First-principles data

* monoclinic HfO2 [P21/c], substitutional As on the O site, net defect charge +5, arsenic displaced on relaxation to a quasi-interstitial position by the empty threefold oxygen site: DFT (PBEsol) on-site force constant of As along the softest direction 15.1 eV/Å², intermediate principal value of the onsite force-constant tensor Φii of the arsenic atom 22.0 eV/Å², on-site force constant of As along the stiffest direction 33.2 eV/Å²